Computed values

Q: What does transition-state theory on r²SCAN+rVV10 give for bis(ethylcyclopentadienyl)ruthenium adsorbed on a full inhibitor layer of bis(dimethylamino)dimethylsilane (bound by SiMe2(NMe2)2 → SiC6H17N2* + ½ H2; 0.7 per nm²) on Co(0001) (clean surface) (cell footprint 1.47 nm², gas pressure set to 10 Pa) (remark: not checked against measurements; the inhibitors move aside, over an unknown barrier; with estimated vibrations)?
A: The log10(θ) at adsorption-desorption equilibrium for the intact molecule, 250 °C, reactions ignored is -8.0.

Task: estimate the optB88-vdW//rev-vdW-DF2 result for Magnéli phase tetratitanium heptoxide (remark: not checked against measurements; open d shells are described poorly without a U).
Answer: Gibbs free energy of formation at 200 °C from solid Ti and O2 gas at 1 bar (harmonic approximation) -2.963 eV/atom, Gibbs free energy of formation at 300 °C from solid Ti and O2 gas at 1 bar (harmonic approximation) -2.904 eV/atom and Gibbs free energy of formation at 400 °C from solid Ti and O2 gas at 1 bar (harmonic approximation) -2.846 eV/atom

Q: What does CCSD(T)//ωB97X-D3(BJ) give for the O-loss channel forming ReOCl2⁻ in DEA to gaseous ReO2Cl2 (remark: not checked against measurements; some of this molecule's thresholds have a large triples correction)?
A: The thermochemical reaction threshold ΔE(0 K) is 3.64 eV.

Q: What does transition-state theory with Eckart tunneling on r²SCAN-D4//ωB97X-D3(BJ) give for the gas-phase conversion of SiBr4 to SiBr3OCH3 via protonolysis by CH3OH with release of HBr (remark: the same calculation in ωB97M-V missed its lab check on rates)?
A: The log₁₀ of the second-order rate constant (cm³ molecule⁻¹ s⁻¹) in the infinite-pressure limit at 100 °C is -21.8, the log₁₀ of the second-order rate constant (cm³ molecule⁻¹ s⁻¹) in the infinite-pressure limit at 200 °C is -20.2, the log₁₀ of the second-order rate constant (cm³ molecule⁻¹ s⁻¹) in the infinite-pressure limit at 300 °C is -19.1 and the log₁₀ of the second-order rate constant (cm³ molecule⁻¹ s⁻¹) in the infinite-pressure limit at 400 °C is -18.3.